We ran transition-state theory on RPBE//r2SCAN+rVV10 on the reaction O-H* + PO(OMe)3 → O-PO(OMe)2* + MeOH (first ligand exchange) on SiO2(101) surface (α-cristobalite) bearing 4.9 OH/nm² as single silanols (1.63 nm² surface cell) (remark: r2SCAN+rVV10 missed its lab check on barriers) and found that its log10 of the rate of crossing the barrier in s⁻¹ (from the gas at 1 Torr, per free site, 200 °C) is -21.7, its log10 of the rate of crossing the barrier in s⁻¹ (from the gas at 1 Torr, per free site, 300 °C) is -18.2, its log10 of the rate of crossing the barrier in s⁻¹ (from the gas at 1 Torr, per free site, 400 °C) is -15.7, its log10 of the rate constant of crossing the barrier in s⁻¹ (from the adsorbed state, 100 °C) is -15.7, its log10 of the rate constant of crossing the barrier in s⁻¹ (from the adsorbed state, 200 °C) is -10.0 and its log10 of the rate constant of crossing the barrier in s⁻¹ (from the adsorbed state, 300 °C) is -6.2.
We ran transition-state theory on r2SCAN+rVV10 on the reaction PH3(g) → PH2* + H* (dissociative adsorption; PH2 goes to the Si atom and H to the Ge atom) at the two atoms of one dimer (bare Si and bare Ge) on clean Si0.75Ge0.25(001)-(2×1), coherently strained to the Si lattice constant (−1.0%) (2.36 nm² surface cell) (remark: this method missed its lab check on barriers; one random arrangement of the alloy) and found that its log10 of the rate of crossing the barrier in s⁻¹ (from the gas at 1 Torr, per free site, 600 °C) is 4.5, its log10 of the rate of crossing the barrier in s⁻¹ (from the gas at 1 Torr, per free site, 800 °C) is 4.1, its log10 of the rate of crossing the barrier in s⁻¹ (from the gas at 1 Torr, per free site, 1000 °C) is 3.9, its log10 of the rate constant of crossing the barrier in s⁻¹ (from the adsorbed state, 400 °C) is 6.6, its log10 of the rate constant of crossing the barrier in s⁻¹ (from the adsorbed state, 600 °C) is 8.0 and its log10 of the rate constant of crossing the barrier in s⁻¹ (from the adsorbed state, 800 °C) is 8.8.
When the reaction SiH2Cl2(g) → SiHCl2* + H* (dissociative adsorption; SiHCl2 goes to the C atom and H to the Si atom) at the two atoms of one dimer (bare Si and bare C) on bare silicon (001) wafer surface, 2×1 reconstructed (2.36 nm² surface cell) is calculated with transition-state theory on r2SCAN+rVV10 (remark: this method missed its lab check on barriers), the log10 of the rate of crossing the barrier in s⁻¹ (from the gas at 1 Torr, per free site, 400 °C) is 2.8, the log10 of the rate of crossing the barrier in s⁻¹ (from the gas at 1 Torr, per free site, 600 °C) is 2.5, the log10 of the rate of crossing the barrier in s⁻¹ (from the gas at 1 Torr, per free site, 800 °C) is 2.4, the log10 of the rate of crossing the barrier in s⁻¹ (from the gas at 1 Torr, per free site, 1000 °C) is 2.3, the log10 of the rate constant of crossing the barrier in s⁻¹ (from the adsorbed state, 400 °C) is 10.1 and the log10 of the rate constant of crossing the barrier in s⁻¹ (from the adsorbed state, 600 °C) is 10.5.
We ran transition-state theory on rev-vdW-DF2//r2SCAN+rVV10 on the reaction N-AlMeCl* + H → N-AlCl(CH2)* + H2 (hydrogen abstraction by a radical; following N-H* + AlMe2Cl → N-AlMeCl* + CH4; the grafted Al is bonded to one N and one NH2 of the surface) on (10-10)-oriented AlN functionalized with a single NH2 at every surface Al site and a single H at every surface N site (0.93 nm² supercell) (remark: not checked against measurements) and found that its log10 of the rate of crossing the barrier in s⁻¹ (from the gas at 1 Torr, per free site, 400 °C) is 5.6, its log10 of the rate constant of crossing the barrier in s⁻¹ (from the adsorbed state, 100 °C) is 11.4 and its log10 of the rate constant of crossing the barrier in s⁻¹ (from the adsorbed state, 200 °C) is 11.8.
When the etch step (*Si)SiF3 + HCl(g) → *SiH + SiClF3(g) (HCl breaking the last Si-Si back bond; once the site has reacted with 2 HF) on Si(100)-(2×1) surface with every surface dimer terminated by one H per atom (1.18 nm² surface cell) is calculated with transition-state theory on ωB97M-V//r2SCAN+rVV10 (remark: r2SCAN+rVV10 missed its lab check on barriers; a lower path may exist; other bonds change too), the log10 of the rate of crossing the barrier in s⁻¹ (from the gas at 1 Torr, per free site, 25 °C) is -28.6, the log10 of the rate of crossing the barrier in s⁻¹ (from the gas at 1 Torr, per free site, 250 °C) is -15.2, the log10 of the rate of crossing the barrier in s⁻¹ (from the gas at 1 Torr, per free site, 600 °C) is -8.0, the log10 of the rate constant of crossing the barrier in s⁻¹ (from the adsorbed state, 25 °C) is -22.3 and the log10 of the rate constant of crossing the barrier in s⁻¹ (from the adsorbed state, 250 °C) is -7.9.
When the etch step (*Ge)(*Si)SiF2 + HF(g) → (*Si)SiF3 + *GeH (HF breaking the Si-Ge back bond; once the site has reacted with 1 HF) on Si0.5Ge0.5(100)-(2×1) surface, each dimer atom capped by one H (initial bond lengths of one Si at the site: Si–F 1.60 and 1.60 Å, Si–Si 2.35 Å, Si–Ge 2.38 Å, 1.22 nm² surface cell) is calculated with transition-state theory on ωB97M-V//r2SCAN+rVV10 with a CCSD(T) cluster correction (remark: r2SCAN+rVV10 missed its lab check on barriers; one random arrangement of the alloy), the log10 of the rate of crossing the barrier in s⁻¹ (from the gas at 1 Torr, per free site, 25 °C) is -21.9, the log10 of the rate of crossing the barrier in s⁻¹ (from the gas at 1 Torr, per free site, 250 °C) is -11.2, the log10 of the rate of crossing the barrier in s⁻¹ (from the gas at 1 Torr, per free site, 600 °C) is -5.5 and the log10 of the rate constant of crossing the barrier in s⁻¹ (from the adsorbed state, 25 °C) is -14.6.
When the reaction SiH2Cl2(g) → SiH2Cl* + Cl* (dissociative adsorption) at the two atoms of one dimer (bare Si and bare Si) on otherwise H-covered Si0.25Ge0.75(001)-2×1 (2.51 nm² cell) is calculated with transition-state theory on RPBE//r2SCAN+rVV10 (remark: r2SCAN+rVV10 missed its lab check on barriers; one random arrangement of the alloy), the log10 of the rate of crossing the barrier in s⁻¹ (from the gas at 1 Torr, per free site, 300 °C) is -1.6, the log10 of the rate of crossing the barrier in s⁻¹ (from the gas at 1 Torr, per free site, 400 °C) is -1.2 and the log10 of the rate of crossing the barrier in s⁻¹ (from the gas at 1 Torr, per free site, 500 °C) is -0.8.
When the etch step *Ga + *OH + HCl(g) → *Ga-Cl + H2O(g) (HCl turning OH into H2O) on GaN(10-10) facet whose top Ga atoms each carry one OH and whose top N atoms each carry one H (0.99 nm² surface cell) is calculated with transition-state theory on RPBE//r2SCAN+rVV10 (remark: not checked against measurements; a higher saddle may lie on the way; the products lie above the transition state; the saddle covers only a later part of the step), the log10 of the rate of crossing the barrier in s⁻¹ (from the gas at 1 Torr, per free site, 600 °C) is 0.7 and the log10 of the rate constant of crossing the barrier in s⁻¹ (from the start of the path, 25 °C) is 6.8.
We ran transition-state theory on ωB97M-V//r2SCAN+rVV10 with a CCSD(T) cluster correction on the etch step (*N)2(*NH)Si(NH2) + HF(g) → (*N)(*NH)SiF(NH2) + *NH (HF breaking the Si-N back bond (to *N), with a neighbouring group of the surface as the proton's relay) on β-Si3N4(0001) with 6.0 NH2 and 6.0 NH per nm² (1.50 nm² cell) (remark: r2SCAN+rVV10 missed its lab check on barriers) and found that its log10 of the rate of crossing the barrier in s⁻¹ (from the gas at 1 Torr, per free site, 25 °C) is -23.6, its log10 of the rate of crossing the barrier in s⁻¹ (from the gas at 1 Torr, per free site, 250 °C) is -12.5, its log10 of the rate of crossing the barrier in s⁻¹ (from the gas at 1 Torr, per free site, 600 °C) is -6.6, its log10 of the rate constant of crossing the barrier in s⁻¹ (from the adsorbed state, 25 °C) is -22.9, its log10 of the rate constant of crossing the barrier in s⁻¹ (from the adsorbed state, 250 °C) is -7.7 and its log10 of the rate constant of crossing the barrier in s⁻¹ (from the adsorbed state, 600 °C) is 0.3.
When the etch step *AlCl + HCl(g) → *AlCl-Cl + H (on 1 O) (HCl splitting its H-Cl bond; once the site has reacted with 1 HCl) on clean α-Al2O3(0001) (1.37 nm² surface cell) is calculated with transition-state theory on ωB97M-V//r2SCAN+rVV10 (remark: not checked against measurements; a barrierless path may exist), the log10 of the rate of crossing the barrier in s⁻¹ (from the gas at 1 Torr, per free site, 250 °C) is 1.7, the log10 of the rate of crossing the barrier in s⁻¹ (from the gas at 1 Torr, per free site, 600 °C) is 1.9, the log10 of the rate constant of crossing the barrier in s⁻¹ (from the adsorbed state, 25 °C) is -1.6, the log10 of the rate constant of crossing the barrier in s⁻¹ (from the adsorbed state, 250 °C) is 4.3 and the log10 of the rate constant of crossing the barrier in s⁻¹ (from the adsorbed state, 600 °C) is 7.5.
When the reaction AsH3(g) → AsH2* + H* (dissociative adsorption; AsH2 goes to the Si atom and H to the P atom) at the two atoms of one dimer (bare Si and bare P) on bare silicon (001) wafer surface, 2×1 reconstructed (2.36 nm² surface cell) is calculated with transition-state theory on r2SCAN+rVV10 (remark: this method missed its lab check on barriers), the log10 of the rate of crossing the barrier in s⁻¹ (from the gas at 1 Torr, per free site, 400 °C) is 2.3, the log10 of the rate of crossing the barrier in s⁻¹ (from the gas at 1 Torr, per free site, 600 °C) is 2.5, the log10 of the rate of crossing the barrier in s⁻¹ (from the gas at 1 Torr, per free site, 800 °C) is 2.6 and the log10 of the rate of crossing the barrier in s⁻¹ (from the gas at 1 Torr, per free site, 1000 °C) is 2.7.
When the etch step (*Ge)3GeH + NH3(g) → (*Ge)2GeH(NH2) + *GeH (NH3 breaking the Ge-Ge back bond) on hydrogen-terminated germanium (111) with one Ge-H bond per top-layer atom (1.25 nm² surface cell) is calculated with transition-state theory on HSE06-D3(BJ)//r2SCAN+rVV10 (remark: r2SCAN+rVV10 missed its lab check on barriers), the log10 of the rate of crossing the barrier in s⁻¹ (from the gas at 1 Torr, per free site, 25 °C) is -29.8, the log10 of the rate of crossing the barrier in s⁻¹ (from the gas at 1 Torr, per free site, 250 °C) is -15.9, the log10 of the rate of crossing the barrier in s⁻¹ (from the gas at 1 Torr, per free site, 600 °C) is -8.3 and the log10 of the rate constant of crossing the barrier in s⁻¹ (from the adsorbed state, 25 °C) is -23.5.
We ran transition-state theory on HSE06-D3(BJ)//r2SCAN+rVV10 on the etch step *Hf + *OH + HF(g) → *Hf-F + H2O(g) (HF turning OH into H2O) on aminated monoclinic HfO2(001) with bridging NH2 at 3.8 per nm² and bridging OH at 3.8 per nm² (1.06 nm² surface cell) (remark: not checked against measurements; the products lie above the transition state; the surface is metastable, as it has a lower form) and found that its log10 of the rate of crossing the barrier in s⁻¹ (from the gas at 1 Torr, per free site, 250 °C) is 4.9, its log10 of the rate of crossing the barrier in s⁻¹ (from the gas at 1 Torr, per free site, 600 °C) is 3.7, its log10 of the rate constant of crossing the barrier in s⁻¹ (from the adsorbed state, 25 °C) is 10.9, its log10 of the rate constant of crossing the barrier in s⁻¹ (from the adsorbed state, 250 °C) is 11.3 and its log10 of the rate constant of crossing the barrier in s⁻¹ (from the adsorbed state, 600 °C) is 11.5.
When the etch step HBr(g) → Br (on 1 Co and 1 Si) + H (on 1 Co and 1 Si) (HBr breaking its H-Br bond) on pristine Si–Co–Si-terminated (111) surface of CoSi2 (1.10 nm² surface cell) is calculated with transition-state theory on r2SCAN+rVV10 (remark: not checked against measurements), the log10 of the rate of crossing the barrier in s⁻¹ (from the gas at 1 Torr, per free site, 250 °C) is 4.7 and the log10 of the rate of crossing the barrier in s⁻¹ (from the gas at 1 Torr, per free site, 600 °C) is 4.2.
When the ligand transfer F* + SiHCl(CH3)2 → H* + SiFCl(CH3)2, which hands H to the added Al atom (originally bonded to 5 F) on α-AlF3(01-12) plus one AlF3 unit (1.92 nm² surface cell) is calculated with transition-state theory on rev-vdW-DF2//r2SCAN+rVV10 (remark: r2SCAN+rVV10 missed its lab check on barriers; a lower path may exist; the barrier may be largely the molecule's release from another site), the log10 of the rate of crossing the barrier in s⁻¹ (from the gas at 1 Torr, per free site, 150 °C) is -12.2, the log10 of the rate of crossing the barrier in s⁻¹ (from the gas at 1 Torr, per free site, 250 °C) is -9.8, the log10 of the rate of crossing the barrier in s⁻¹ (from the gas at 1 Torr, per free site, 350 °C) is -8.2, the log10 of the rate constant of crossing the barrier in s⁻¹ (from the adsorbed state, 150 °C) is -9.8, the log10 of the rate constant of crossing the barrier in s⁻¹ (from the adsorbed state, 250 °C) is -5.6 and the log10 of the rate constant of crossing the barrier in s⁻¹ (from the adsorbed state, 350 °C) is -2.7.
We ran transition-state theory on rev-vdW-DF2//r2SCAN+rVV10 on the etch step CCl4(g) → CCl2 (on 1 O) + 2 Cl (each on 1 Ti) (CCl4 breaking its C-Cl bond) on uncovered (110) surface of TiO2 in the rutile structure (1.15 nm² surface cell) (remark: not checked against measurements; sensitive to the slab's thickness; the saddle may be that of another motion) and found that its log10 of the rate of crossing the barrier in s⁻¹ (from the gas at 1 Torr, per free site, 25 °C) is -7.8, its log10 of the rate of crossing the barrier in s⁻¹ (from the gas at 1 Torr, per free site, 250 °C) is -3.6, its log10 of the rate of crossing the barrier in s⁻¹ (from the gas at 1 Torr, per free site, 600 °C) is -1.2, its log10 of the rate constant of crossing the barrier in s⁻¹ (from the adsorbed state, 25 °C) is -5.5, its log10 of the rate constant of crossing the barrier in s⁻¹ (from the adsorbed state, 250 °C) is 2.4 and its log10 of the rate constant of crossing the barrier in s⁻¹ (from the adsorbed state, 600 °C) is 6.7.